Computed values

We ran r2SCAN+rVV10 on hydroxylated wurtzite ZnO(0001), with 5.6 bridging OH per nm², after replacing 3.7 OH per nm² by Br (1.08 nm² cell) (remark: from a provisional projection; the polar slab has an unscreened field) and found that its average Br–Zn ICOHP of added Br bonded to 2 Zn is -1.36 eV and its avg. Br-Zn bond order from ICOBI, added Br on 2 Zn is 0.24. We ran B2GP-PLYP-D3(BJ)//ωB97X-D3(BJ) on the gas-phase dissociative electron attachment e⁻ + Mo(EtCp)(CO)2(NO) → Mo(CO)2(NO) + EtCp⁻ (remark: not checked against measurements; the double hybrid and the other functionals disagree; spin-contaminated) and found that its 0 K thermochemical threshold energy is 4.35 eV. We ran r2SCAN+rVV10 on single Al atom on freestanding 1T-ZrS2 monolayer with two S vacancies at nearest sites on opposite faces (initial adsorption site, periodic layer of 46 atoms per supercell) (remark: the spin state depends on the k-mesh) and found that its highest occupied molecular orbital (HOMO) energy with respect to the vacuum on the atom's side of the sheet is -5.15 eV and its E_LUMO vs. vacuum level on the side with the atom is -4.99 eV. We ran ωB97M-V//PBE0-D3(BJ) on gaseous Cu(acac)2 (acac: acetylacetonato) and found that its ground-state 2S+1 is 2. When the fourth intermediate in the aqueous cleavage of the Si-N bond of Si(OSiH3)(NH2)2-NHSiH3 (a cluster model of silicon oxynitride) by H3PO4 (3 further explicit waters, etchant at 1 mol/L, associative path; at this point: adduct) is calculated with ωB97M-V/SMD//B3LYP-D4, the Si(central)–N(leaving) Wiberg index is 0.49, the IAO atomic charge at the Si centre is 1.75 e and the IAO charge on the leaving N is -0.94 e. We ran r2SCAN+rVV10 on a freestanding (111)-oriented Hf0.5Zr0.5O2 thin film 3 cation layers thick, cut from the ferroelectric orthorhombic Pca2_1 phase (c-axis polarization, alternating hafnium and zirconium planes, uptake of 1 OH⁻ per 45 Å² on the positive face and as many H⁺ on the negative face) (remark: not checked against measurements) and found that its surface formation energy (mean of both faces, relative to the crystal and free H2O at 0 K) is 1.23 J m-2, its relative energy ΔE taking the bulk m-phase (P21/c) and isolated H2O at 0 K as zero is 617.0 meV per cation, its bulk energy difference ΔE, parent phase minus monoclinic (P21/c) phase is 38.7 meV per cation and its H2O adsorption energy per pair of charges placed on the faces, relative to the clean slab (negative if exothermic) is -2.086 eV. We ran HSE06 hybrid DFT on Al on Ga's site next to a vacancy of Ga in wurtzite GaN (P63mc) (charge -1, spin 1, about C1 symmetry, nucleus: N with 3 Ga at 1.92 to 1.93 Å, with the most spin, mean of 2 alike) and found that its ¹⁴N Fermi contact hyperfine constant is 18.7 MHz, its ¹⁴N dipolar HFCC A_dip (A∥ = A_iso + 2A_dip) is 19.1 MHz, its e²Qq/h (¹⁴N) is 4.08 MHz, its nuclear quadrupole coupling asymmetry η is 0.02, its Voronoi spin population of the atom is 0.836 electrons and its s-projected spin magnetization within the atom's PAW sphere is 0.024 electrons. When a surface O atom (bonded to Al, and to Mo of the adsorbate; 0.7 Å above the adsorbate-free surface's top heavy atom) beside intact adsorbed MoF6 on clean α-Al2O3(0001) (surface coverage 0.73 nm⁻²) is calculated with r2SCAN ΔSCF on r2SCAN+rVV10 geometries (remark: its lab check passed, but had no case like this; partly dissociated, with a bond stretched by over 18%; at best metastable, as a reacted form is lower; a bond of the surface opens), the O 1s initial-state shift vs. the substrate line is 2.59 eV. We ran binary-encounter-Bethe (BEB) theory on Hartree-Fock orbitals with an ωB97M-V threshold on gaseous SnF3Br (name: bromotrifluorotin) (remark: not checked against measurements) and found that its maximum total EI cross section is 8.78 Å² and its electron energy E_max at peak ionization cross section is 90 eV. We ran ωB97M-V//r2SCAN+rVV10 on WOF4/α-cristobalite SiO2(101), single-silanol density 4.9 nm⁻² (coverage 0.61 × 10¹⁴ cm⁻², molecular state) (remark: the same calculation in r2SCAN+rVV10 missed its lab check) and found that its adsorption energy, negative when adsorption is favourable is -1.09 eV. When the reaction SiOH* → OH* + Si* on Ru(10-15) is calculated with harmonic transition-state theory on r2SCAN+rVV10//rev-vdW-DF2 (remark: the same calculation in rev-vdW-DF2 missed its lab check on barriers), the log₁₀ of the forward rate constant k_f (s⁻¹) at 200 °C is 1.2, the log₁₀ of the forward rate constant k_f (s⁻¹) at 300 °C is 3.2, the log₁₀ of the forward rate constant k_f (s⁻¹) at 400 °C is 4.6 and the log10 of the site-normalized backward rate constant in s⁻¹ at unit coverages, 300 °C is 3.3. When HfO2 (Pca2₁) doped with Ce at 6.25% of the cation sublattice (epitaxial constraint: polar phase (111), biaxial strain -3%, orientation of lowest energy for this phase, 1 SQS, Hf30Ce2O64) is calculated with DFT-LDA (remark: not checked against measurements), the min(a_pc, b_pc, c_pc) is 4.966 angstrom, the intermediate pseudocubic lattice constant is 4.985 angstrom and the max(a_pc, b_pc, c_pc) is 5.127 angstrom. We ran r2SCAN meta-GGA on the Σ77 (645)[11-2] symmetric tilt grain boundary in fcc Ir and found that its r_max of interstitial sites (site centre to nearest nucleus) is 2.24 angstrom. We ran optB88-vdW//r2SCAN+rVV10 on pyrrole adsorbed on a-Si3N4 with 4.3 NH2/nm² and 4.3 NH/nm² (1.16 nm² supercell) (remark: not checked against measurements; one patch of a glass that a learned potential made; the slab has a lower form) and found that its molecular adsorption energy, E(surface + molecule) − E(surface) − E(molecule) is -0.82 eV. When Au3Cd (Pm-3m) ((110) top surface, current along [001], single crystal with fully diffuse surfaces) is calculated with r2SCAN + a Boltzmann size-effect model (remark: not checked against measurements; its bulk resistivity comes from a calculation that missed its lab check), the 295 K resistivity of a square nanowire, 5 nm × 5 nm cross-section is 24.8 uOhm cm, the 295 K resistivity of a square nanowire, 10 nm × 10 nm cross-section is 15.3 uOhm cm and the 295 K resistivity of a square nanowire, 20 nm × 20 nm cross-section is 10.5 uOhm cm. When a substitutional Ti impurity at the Si site next to a Si vacancy in 4H-SiC (P6_3mc, No. 186) (4H polytype, charge -3, spin 1/2, on the hexagonal site of Si and the quasi-cubic site of Si, about C1 symmetry, nucleus: Si with 4 C at 1.83 to 1.90 Å, 1.83 Å from the atom with the most spin) is calculated with r2SCAN on HSE06 geometries, the Voronoi spin population of the atom is 0.004 electrons. When CrB-type NbB is calculated with RPBE//rev-vdW-DF2 (remark: not checked against measurements), the harmonic ΔG of formation at 200 °C is -0.780 eV per atom, the harmonic ΔG of formation at 300 °C is -0.775 eV per atom and the harmonic ΔG of formation at 400 °C is -0.771 eV per atom. When an O atom (bonded to 3 Ga; 3.42 Å from the defect) at interstitial H (charge +1; as a hydroxyl; nearest metals Zn at 2.4 Å, Ga at 2.6 Å, Ga at 2.6 Å, Zn at 2.8 Å and Zn at 2.8 Å) in amorphous gallium zinc oxide with an atomic Ga:Zn ratio of 5:1 is calculated with r2SCAN meta-GGA (remark: such values missed their lab check; a learned potential made the glass), the ¹⁷O quadrupole coupling constant (C_Q) is 6.10 MHz and the asymmetry parameter of the nuclear quadrupole interaction is 0.69. We ran scalar-relativistic r2SCAN on an isolated pair of neutral H and Ru atoms (lowest electronic state found, spin-unrestricted) and found that its expectation value of S² at a separation of 1.2 Å is 3.76 and its expectation value of S² at a separation of 1.3 Å is 3.76. We ran HSE06 on r2SCAN geometries on an In atom (with a share of the trapped electrons; neighbours O at 2.06, 2.20, 2.43 and 2.46 Å; nearest metal Zn at 2.79 Å; 1.67 Å from the defect) at an O vacancy (charge 0; the missing O was bonded to 1 In and 3 Zn; nearest metals In at 1.7 Å, Zn at 1.7 Å, Zn at 1.7 Å, Zn at 2.6 Å and Zn at 3.3 Å) in amorphous indium zinc oxide with an atomic In:Zn ratio of 1:1 (remark: such values missed their lab check, which had only other elements; a learned potential made the glass; the sign means little, as η is near 1) and found that its C_Q(¹¹⁵In) is -318 MHz and its asymmetry parameter of the nuclear quadrupole interaction is 0.97. We ran rev-vdW-DF2 on the splitting of adsorbed SiH2N(C(CH3)(NCH3))(CH3) into surface-bound SiH2 and N,N'-dimethylacetamidinate fragments on the CsCl-type RuSi(110) face terminated by both ruthenium and silicon (Me-amd: N,N'-dimethylacetamidinate) (remark: not checked against measurements) and found that its reaction energy with each species adsorbed separately is 0.30 eV. When untwisted double-layer WS2 with staggered AbA BcB stacking order (sites labeled bottom to top, uppercase for anions, carriers induced equally by top and bottom gates, Fermi-Dirac occupations at 300 K, frozen geometry, potential in the vacuum above minus that below, each extrapolated to midway between the highest and lowest atoms) is calculated with r2SCAN+rVV10 (remark: this method missed its lab check), the electrostatic potential difference across the stack at an electron concentration of 3×10¹³ cm⁻² is -14.2 mV. When the gas-phase dissociative ionization e⁻ + Ru(acac)2 → Ru(acac)⁺ + acac + 2 e⁻ (acac: acetylacetonato) is calculated with ωB97M-V//ωB97X-D3(BJ) (remark: not checked against measurements), the 0 K thermochemical threshold energy is 10.96 eV. When the reaction CH3CH2CHC* → CH2CH2CHC* + H* on Rh(211) is calculated with r2SCAN+rVV10//rev-vdW-DF2 (remark: the same calculation in rev-vdW-DF2 missed its lab check; the slab's lower magnetic state isn't used), the intrinsic activation energy of the surface step, from the adsorbed reactant is 0.55 eV. When a Si vacancy in LuSi (Cmcm, No. 63) is calculated with r2SCAN + dilute-defect thermodynamics (remark: not checked against measurements), the low-temperature effective formation energy at exact stoichiometry is 2.11 eV. When La7Pd3 (P63mc) (r2SCAN structure) is calculated with r2SCAN meta-GGA, the average carrier speed at the Fermi level is 2.10 ×10⁵ m/s. We ran HSE06 hybrid DFT on an interstitial N atom in beta-Ga2O3 (C2/m, No. 12) (remark: a lower state may be missing; a further charge may be stable; a charge may not be stable; this method missed its lab check) and found that its lowest thermodynamically stable charge state is -1 e. When intact adsorbed N2O on clean (001)-oriented C54 TiSi2 surface (surface coverage 0.64 nm⁻²) is calculated with r2SCAN on r2SCAN+rVV10 geometries (remark: the thin slab distorts; the surface is metastable, as it has a lower form; at best metastable, as a reacted form is lower), the surface work function in the presence of the adsorbate is 4.06 eV. We ran r2SCAN meta-GGA on an interstitial O2 molecule in 1:2:1 amorphous In-Ga-Zn oxide (ratio In:Ga:Zn) (charge 0, as a triplet O2 molecule, with O bonded to no metal, and O bonded to Zn at 2.46 Å) (remark: a learned potential made the glass) and found that its O–O bond length is 1.210 angstrom, its wavenumber of the highest harmonic normal mode of the defect in a frozen host is 1545 cm⁻¹ and its average Bader effective charge of the O in question is -0.06 e. When an O atom (bonded to 4 In; 3.98 Å from the defect) (the higher in shift of 2 such) at an O vacancy holding two H (charge +2; as one H on metal and a hydroxyl; the missing O was bonded to 1 In and 2 Ga; nearest metals Ga at 1.7 Å, Ga at 2.2 Å, In at 2.4 Å, In at 3.2 Å and Ga at 3.4 Å) in amorphous indium gallium oxide with an atomic In:Ga ratio of 3:1 is calculated with r2SCAN meta-GGA (remark: not checked against measurements; a learned potential made the glass; includes a lasting rearrangement of the glass; without the cell's charged background, about 0.2 eV higher per unit of positive charge; with the core hole its sign may differ), the O 1s binding energy shift in the initial-state approximation, relative to the O mean in the pristine film is 0.18 eV and the O 1s binding energy shift in the initial-state approximation, relative to the same atom without the defect is 0.06 eV. We ran r2SCAN+rVV10 on N2H4 on a distorted clean cubic TaN(100) surface (coverage 0.65 × 10¹⁴ cm⁻², molecular state) (remark: this method missed its lab check; the thin slab distorts; the surface is metastable, as it has a lower form) and found that its adsorption energy, negative when adsorption is favourable is -1.85 eV. We ran transition-state theory on optB88-vdW//r2SCAN+rVV10 on MoO2Cl2 adsorbed on a full inhibitor layer of acetylacetone (enol) (bound by Hacac → C5H7O2* + ½ H2; 2.4 per nm²), less one molecule per cell, on clean platinum (111) surface (1.67 nm² supercell) (remark: not checked against measurements; with estimated vibrations) and found that its Arrhenius parameter E_a of molecular desorption at 400 °C is 1.52 eV, its log10(k_des/s⁻¹) for molecular desorption at 250 °C is 2.7, its log10(k_des/s⁻¹) for molecular desorption at 400 °C is 6.0 and its log10(k_des/s⁻¹) for molecular desorption at 550 °C is 8.0.